{"compound": "16-formula-unit wurtzite CaO supercell with 1 Zn_Ca", "system": "stress-free, space group Pm", "method": "HSE06 on r2SCAN+rVV10 geometries", "remark": "not checked against measurements; the wurtzite cell's phonons weren't tested", "calculated band gap [eV]": 4.48}
{"compound": "B/La co-doped zinc-blende AlN (12.5% B and 12.5% La, as fractions of cation sites)", "system": "stress-free, one quasi-random Al36B6La6N48 cell", "method": "r²SCAN", "remark": "the same calculation in HSE06 missed its lab check", "calculated band gap (counting any defect levels) [eV]": 2.61}
{"compound": "polar orthorhombic (Pca21) HfO2 with Er on 6.25% of the cation sites and compensating vacancies on 1.56% of the O sites", "system": "(001) film at 0% biaxial strain, one quasi-random Hf30Er2O63 cell, lowest unconstrained path found for polarization reversal in 32 formula units", "method": "HSE06 on r2SCAN+rVV10 geometries", "remark": "4f levels left out", "calculated band gap (at the transition state) [eV]": 5.24}
{"compound": "wurtzite GaN with Sr on 4.17% of the cation sites and Zr on 4.17% of the cation sites", "system": "stress-free, one quasi-random Ga44Sr2Zr2N48 cell, lowest unconstrained path found for polarization reversal in 48 formula units", "method": "HSE06 on r2SCAN+rVV10 geometries", "calculated band gap (at the transition state) [eV]": 2.61}
{"compound": "Sc/V co-substituted Pca2₁ HfO2 (Sc on 3.12% of cation sites, V on 3.12% of cation sites)", "system": "stress-free, one quasi-random Hf30ScVO64 cell", "method": "HSE06 on r2SCAN+rVV10 geometries", "remark": "not checked against measurements", "calculated band gap (counting any defect levels) [eV]": 3.02}
{"compound": "layered hexagonal (held flat) Al0.67Sc0.33N with Mg on 8.33% of the cation sites and Si on 8.33% of the cation sites", "system": "stress-free, one quasi-random Al24Sc16Si4Mg4N48 cell", "method": "HSE06 on r2SCAN+rVV10 geometries", "remark": "this method missed its lab check", "calculated band gap (counting any defect levels) [eV]": 2.74}
{"compound": "layered hexagonal AlN, held flat, with Hf substituted on 6.25% of cation sites and 2.08% of cation sites left vacant for charge compensation", "system": "clamped to the wurtzite phase's (0001) plane at +1% biaxial strain, one quasi-random Al44Hf3N48 cell", "method": "HSE06 on r2SCAN+rVV10 geometries", "remark": "this method missed its lab check", "calculated band gap (counting any defect levels) [eV]": 3.93}
{"compound": "zinc blende GaN with Sr on 12.5% of the cation sites and Sn on 12.5% of the cation sites", "system": "stress-free, one quasi-random Ga36Sr6Sn6N48 cell", "method": "HSE06 on r2SCAN+rVV10 geometries", "remark": "this method missed its lab check", "calculated band gap (counting any defect levels) [eV]": 1.52}